Si1 Sn1 [P6₃mc, hexagonal]; CHGNet 0.3.0 (machine-learned potential); relative energy vs. the P3m1 polymorph 2.92 meV atom⁻¹
Ag2 C1 O3 [C2/m, monoclinic], in the unit cell of Na₂CO₃; GGA-PBE; CBM effective mass 0.46 mₑ
Pt3 Si8 Ta5 [Pm, monoclinic]; GGA-PBEsol; density of electronic states g(E) within roughly 0.4 eV on either side of the Fermi level 0.386 states/eV per atom
Cr5 Ge1 O14 Y3 [P3, trigonal]; PBE+U; V/N 12.4 Å³ per atom
S1 Se3 Sn2, ultrathin sheet; GGA-PBE; calculated bandgap 0.80 eV
Al1 N2 Sc1 [Pmmn, orthorhombic]; GGA-PBE (remark: doubtful); average electronic part of the relative permittivity 8.044; isotropically averaged refractive index n(λ → ∞) 2.836
CuAu-I-type Ga₂SbAs; PET-OMAD-S+D3(BJ) (machine-learned potential); V/N 24.7 Å³ per atom
O6 Pb1 Sr1 Ti2 [P4/mmm, tetragonal], biaxially strained by +0.75% in the (001) plane; GGA-PBE; V/N 12.5 Å³ per atom
SiO2 [P6222], +1.2% biaxial strain in the (0001) plane; r²SCAN; calculated bandgap 6.20 eV [experimental value: unstrained SiO2 (α-quartz, P3121): band gap = 8.9 eV]
N2 Si1 Zn1 [R3̄m, rhombohedral], biaxially strained by -3% in the (0001) plane; GGA-PBE; V/N 8.4 Å³ per atom
half-Heusler TiPtSn [F-43m], +1.5% biaxial strain in the (001) plane; HSE; calculated bandgap 1.26 eV
O4 Si1 Sn1 [Cmmm, orthorhombic], biaxially strained by -1% in the (001) plane; PBE+D3(BJ); calculated minimum vertical band gap 1.867 eV
gamma-CuBr; WC; calculated bandgap 0.41 eV [experimental value: band gap = 3.07 eV (zinc blende, 0 K, direct)]
ZnCdTe2 [P3m1], -2.25% uniaxial strain along [11-20]; PET-OMat-S (machine-learned potential); V/N 32.6 Å³ per atom
Co1 O3 Rh1 [Cmcm, orthorhombic]; PBE+U; a-axis length 3.224 Å; lattice constant b 5.484 Å; c 12.42 Å
tetragonal Mo₂N; GGA-PBEsol; a-axis length 4.216 Å; c 7.958 Å; ρ 9.671 g cm⁻³; average nearest-neighbor distance ⟨dNN⟩ 2.075 Å [experimental value: a = 4.204 Å (β, tetragonal), density = 9.3 g/cm³ (β, tetragonal)]